When Ag at the (10-12)[1-210] symmetric tilt grain boundary in hcp Ru (substituting for Ru, 1.46 solute atoms per nm²) is calculated with r2SCAN, the minimum Ag-Ru distance is 2.61 Å, the q_Bader(Ag solute) is -0.07 e and the increase in normal expansion over the pure, solute-free grain boundary is 0.04 Å.